[MACE-MPA-0 (machine-learned potential)] ordered Nb₃Al₀.₅In₀.₅ in Pm3̄: shear modulus (Hill average) = 64.35 GPa, Young's modulus (Hill average) = 164.2 GPa, highest zone-centre vibration of the computed cell = 166.9 cm⁻¹, Poisson's ratio (Hill average) = 0.276, longitudinal speed of sound in a polycrystal = 5.119 km/s, transverse speed of sound in a polycrystal = 2.849 km/s
[PBE] Zr₅AsSb₃ in P6₃/mcm: density of states within about 0.4 eV of the Fermi level = 0.530 states/eV per atom
[vdW-DF2] alpha-MoO₃ in Pnma, 2D form, 2 monolayers: ionization energy = 8.7 eV; vs experiment: MoO3 (Pnma): ionisation energy = 9.5 eV
[PBEsol] Hf2SnSiO8 in I-4m2 (remark: doubtful: the cell and its end members may not have kept one structure): energy of mixing from HfSiO4 and HfSnO4 in the I41/amd structure = 34.87 meV/atom
[PBE] TaVC in P3m1, B incorporated on the C sublattice, on 1 of 9 sublattice sites: lattice constant a = 3.031 Å, lattice constant c = 4.754 Å, mean distance from the doped site to its 6 nearest neighbours = 2.159 Å, change in volume per atom = 0.598 %
[HSE06@PBE] MgSbF₅ in P2₁/c, Ag incorporated on the Mg sublattice, on 1 of 4 sublattice sites: calculated widest gap near the Fermi level = 3.761 eV, calculated gap between filled and empty levels = 1.508 eV, net spin moment of the cell = 1 μB, largest spin moment on one atom = 0.534 μB
[PBE+D3] MgCdZnTe₃(112̄0) slab in P3m1, 6.8 Å thick: electron affinity = 3.6 eV
[r2SCAN] CdZnGe2O6 in R3: electron effective mass = 0.24 electron masses
[revPBE] TaSiC₂ in P6₃mc, neutral vacancy on the Si sublattice, periodic cell with 32 atoms: density of states within about 0.4 eV of the Fermi level = 0.348 states/eV per atom
[MACE-MPA-0 (machine-learned potential)] MgBe₂B₂O₆ in Pnnm (remark: doubtful: the cell and its end members may not have kept one structure): energy of mixing from Mg3B2O6 and Be3B2O6 in the Pnnm structure = 95.60 meV/atom
[r2SCAN] KRbSn2O3 in R-3m: elastic constant C33 = 42.97 GPa, elastic constant C44 = 17.16 GPa, highest zone-centre vibration of the computed cell = 714.1 cm⁻¹, Poisson's ratio (Hill average) = 0.181, longitudinal speed of sound in a polycrystal = 3.775 km/s, transverse speed of sound in a polycrystal = 2.356 km/s
[r²SCAN+D3(BJ)] MgLiSn(110) slab in F4̄3m, 9.0 Å thick: work function = 3.9 eV
[PBE] Mg₂PBr in Cm, Se incorporated on the P sublattice, (112̄0) biaxial strain ε∥ = -3% (ordered-cell indexing), 25% Se: lattice constant a = 7.197 Å, lattice constant b = 4.447 Å, lattice constant c = 7.330 Å, mean distance from the doped site to its 4 nearest neighbours = 2.610 Å, change in volume per atom = 1.688 %
[BLYP] anti-CdCl2-type Cs2O in R-3m, (11-20) surface, 18.6 Å film: electron affinity = 0.5 eV; vs experiment: Cs2O (R-3m): electron affinity = 0.6 eV (approximate)
[PBEsol] TaTi₃Si₄ in Pmmm, neutral vacancy on the Ti sublattice (site 1 of 3), periodic cell with 32 atoms: mean outward shift of the defect site's first shell of neighbours = -0.071 Å, largest shift of a host atom = 0.113 Å
[r2SCAN] ZrSnTe10, sheet: calculated band gap = 0.0 eV